Relaxed structures from a DFT study of these cases:
- an O vacancy with added 2 F near the interface of Si4O5N2 on Si(001)
- an O vacancy near the interface of Si4O5N2 on Si(001)

They can include metastable forms and reference structures, such as a clean host or a free molecule. Learned potentials proposed many of the starting structures, and made any amorphous part.

A periodic cell (F2H6N22O53Si154), relaxed in HSE06:
237
Lattice="11.5491 0 0 0 11.5491 0 -0.5436 -0.5228 28.8671" pbc="T T T"
O 10.972 7.355 0.193
O 3.352 11.341 0.371
O 0.415 11.364 0.402
Si 9.368 3.901 0.623
O 5.21 6.088 0.632
Si 10.331 11.456 0.564
Si 2.234 3.633 0.682
Si 4.628 7.596 0.681
Si 4.991 11.301 0.653
Si 5.236 3.357 0.892
Si 9.529 7.503 1.027
Si 2.325 7.63 1.043
Si 1.891 11.387 1.157
Si 9.597 1.834 1.851
O 5.601 8.127 1.871
Si 9.585 9.62 2.006
Si 5.516 5.308 2.082
Si 1.831 5.577 2.061
Si 5.515 1.505 2.164
Si 1.876 1.876 2.24
Si 9.43 5.576 2.265
Si 5.576 9.713 2.321
Si 1.858 9.457 2.409
Si 7.614 1.754 3.288
Si 11.393 1.889 3.432
Si 7.651 9.681 3.425
Si 3.683 5.602 3.536
Si 7.436 5.644 3.45
Si 11.445 5.6 3.464
Si 11.376 9.481 3.542
Si 3.722 1.758 3.651
Si 3.724 9.594 3.764
Si 7.525 7.64 4.735
Si 11.389 -0.075 4.798
Si 7.607 -0.035 4.84
Si 7.521 3.677 4.753
Si 11.381 7.529 4.842
Si 3.723 3.716 4.933
Si 11.404 3.729 4.878
Si 3.722 7.544 4.901
Si 3.659 -0.072 5.068
Si 5.676 -0.108 6.231
Si 9.501 -0.091 6.205
Si 5.665 3.687 6.23
Si 9.435 3.714 6.176
Si 9.429 7.549 6.158
Si 1.757 7.552 6.207
Si 5.662 7.57 6.205
Si 1.684 -0.101 6.266
Si 1.767 3.699 6.25
Si 1.717 9.488 7.546
Si 9.455 9.492 7.521
Si 1.732 1.79 7.618
Si 5.636 1.775 7.6
Si 9.466 1.803 7.58
Si 1.755 5.64 7.588
Si 5.659 5.637 7.564
Si 9.43 5.639 7.551
Si 5.627 9.495 7.561
Si 3.685 1.745 8.917
Si 7.544 1.755 8.945
Si 3.705 5.633 8.918
Si 11.361 5.632 8.932
Si 3.655 9.494 8.873
Si 7.545 9.49 8.915
Si 11.364 9.486 8.91
Si 11.372 1.778 8.963
Si 7.541 5.629 8.956
Si 3.678 3.668 10.244
Si -0.177 -0.167 10.313
Si 3.654 -0.177 10.281
Si 7.521 -0.165 10.321
Si -0.176 3.692 10.292
Si 7.519 3.674 10.271
Si -0.177 7.585 10.274
Si 3.656 7.593 10.253
Si 7.529 7.579 10.281
Si 1.771 3.639 11.621
Si 9.432 3.627 11.607
Si 5.584 3.661 11.605
Si 5.574 7.646 11.604
Si 9.457 7.595 11.626
Si 1.757 -0.193 11.683
Si 5.555 -0.182 11.653
Si 9.451 -0.172 11.679
Si 1.741 7.545 11.651
Si 9.468 5.594 12.826
Si 5.508 5.664 12.815
Si 1.745 5.562 12.943
Si 1.736 1.735 13.041
Si 5.537 1.738 12.992
Si 9.43 1.743 13.042
Si 1.784 9.44 13.079
Si 5.596 9.503 13.105
Si 9.431 9.476 13.073
Si 7.483 5.731 13.997
Si -0.224 5.392 14.223
Si 7.451 1.697 14.343
Si 3.677 5.636 14.288
Si -0.194 1.677 14.415
Si 3.655 1.778 14.42
Si -0.175 9.383 14.398
Si 3.692 9.427 14.522
Si 7.531 9.598 14.508
Si 7.302 3.823 15.251
Si -0.162 7.307 15.506
Si 7.466 7.491 15.536
Si 3.58 3.769 15.722
Si -0.211 -0.259 15.79
Si 3.701 -0.131 15.807
Si -0.289 3.568 15.814
Si 3.703 7.427 15.85
Si 7.566 -0.02 16.026
Si 9.028 3.776 16.725
Si 9.409 6.96 16.679
Si 5.593 4.398 16.758
Si 5.739 6.741 16.926
Si 1.654 6.818 16.897
Si 1.714 0.16 17.012
H 1.698 1.659 17.006
Si 1.675 4.317 17.05
Si 5.529 -0.06 17.317
Si 9.616 -0.038 17.414
N 9.246 5.335 17.398
O 8.242 2.673 17.737
O 1.371 7.779 18.204
O 5.314 10.1 18.22
O 6.007 3.91 18.303
N 9.623 7.576 18.279
O 9.317 10.197 18.316
N 5.588 1.312 18.442
O 10.192 1.04 18.542
O 1.948 3.654 18.537
O 6.23 6.878 18.489
Si 6.849 2.555 18.589
Si 9.636 5.987 18.913
Si 9.208 8.883 19.232
Si 1.8 -0.089 19.349
O 11.078 5.48 19.455
N 3.505 -0.134 19.642
O 3.402 8.635 19.558
Si 4.389 9.924 19.566
Si 1.804 8.32 19.654
Si 4.486 1.289 19.816
N 0.999 1.438 19.939
Si 7.071 7.019 19.871
N 7.665 8.652 19.924
Si 10.83 1.242 20.04
Si 1.871 2.997 20.023
N 1.142 9.926 19.994
O 7.359 2.308 20.094
N 8.462 5.938 20.132
O 10.24 8.896 20.499
N 3.426 2.487 20.593
O 1.357 7.067 20.656
O 7.517 -0.307 20.784
Si 0.416 5.695 20.803
O 5.361 9.713 20.837
O 10.599 -0.111 20.895
O 10.116 2.402 20.918
O 1.26 4.264 20.938
H 6.096 6.788 20.94
Si 6.972 9.737 21.036
Si -0.252 10.001 20.976
Si 7.013 1.179 21.226
N 5.333 1.15 21.349
Si 9.025 5.664 21.737
N 10.76 5.907 22.045
Si 3.867 1.621 22.113
H 2.887 0.534 22.238
O 8.659 4.158 22.199
Si 9.23 2.655 22.274
O 7.954 1.659 22.449
F 0.127 9.734 22.472
O 8.106 6.702 22.57
O 7.348 9.271 22.552
Si 7.268 7.85 23.322
O 5.685 7.468 23.392
O 10.133 2.457 23.588
O 4.033 2.136 23.655
Si 11.012 6.197 23.738
H 1.238 4.67 23.799
O 10.935 7.765 24.167
N 0.902 5.464 24.325
O 3.297 8.142 24.343
H 7.125 4.459 24.385
O 9.677 5.597 24.453
O 0.115 0.675 24.641
O 2.659 0.104 24.715
Si 4.771 7.571 24.719
N 7.891 7.828 24.919
Si 3.77 1.238 25.015
Si 10.512 1.754 24.985
N 7.174 5.034 25.212
N 0.958 9.605 25.177
Si 1.222 -0.266 25.342
Si 8.446 6.171 25.335
O 4.676 6.101 25.426
Si 10.997 8.841 25.38
O 5.117 0.489 25.477
Si 2.262 8.566 25.528
O 9.867 9.991 25.479
O 9.274 0.987 25.686
N 5.444 8.692 25.84
O 11.012 2.905 25.992
Si 1.389 5.618 25.978
Si 7.124 8.909 26.049
N 7.345 10.627 26.074
O 3.179 2.156 26.188
Si 5.817 5.236 26.224
O 1.819 7.156 26.173
Si 8.973 -0.476 26.303
O 2.557 4.619 26.481
Si 6.039 0.015 26.734
O 3.031 9.415 26.658
O 10.943 8.027 26.779
F 1.165 0.131 26.872
N 5.192 3.784 26.888
N 0.049 5.343 27.027
N 8.942 6.255 26.954
Si 3.494 3.454 27.108
Si 4.523 9.167 27.195
O 6.585 1.369 27.442
Si -0.355 3.708 27.376
O 6.371 6.135 27.462
Si 10.526 6.612 27.451
O 7.526 8.464 27.564
O 9.281 -0.497 27.894
N 5.147 10.613 27.904
Si 6.145 2.837 28.017
Si 7.709 6.887 27.967
O 0.786 2.942 28.21
O 4.43 7.97 28.261
O 9.945 3.657 28.367
H 1.273 7.334 28.548
O 7.486 3.54 28.57
N 3.243 3.098 28.797
